Simulation summary

GGA-PBEsol run on tetragonal MnZnTe2 [P-4m2], neutral manganese-on-zinc antisite, 32-atom cell, chemical potentials of the pure elements finished: ΔE_f = 1.01 eV
GGA-PBEsol run on Ni2CuAl3 [Cmmm], neutral Ni-on-Cu antisite, 24-atom cell, from the pure elements finished: ΔE_f = -0.89 eV